antifluorite Be2C; r2SCAN; lattice constant a 4.321 Å; density 2.473 g/cm³; mean distance to the nearest neighbour 1.871 Å; vs experiment: a = 4.342 Å (fluorite type), density 2.4 g/cm³
Zr3PtPdNiAl3 (P-62m); TM; density of states within about 0.4 eV of the Fermi level 0.488 states/eV per atom
Hf3Te2 (I4/mmm), +2.4% biaxial strain in the (001) plane, other dimensions held; HSE06+D3(BJ); density of states within about 0.2 eV of the Fermi level 0.342 states/eV per atom; energy relative to the unstrained cell 22.63 meV/atom; mean in-plane stress, positive in tension 6.112 GPa
AgAlO2 (P63/mmc); GLLB-SC; electron effective mass 0.53 electron masses
InGa3P2As2 (Cm); r2SCAN; volume 22.8 Å³ per atom
WMoS3Te, sheet; optB88-vdW (remark: doubtful); ionization energy 6.07 eV
Sc4Ag2ZnAl (R-3m); PBEsol; volume 19.1 Å³ per atom
Ca2HfTiO6 (I4/m), +1.6% uniaxial strain along [100]; GW (G0W0 from r2SCAN); calculated smallest direct gap 4.826 eV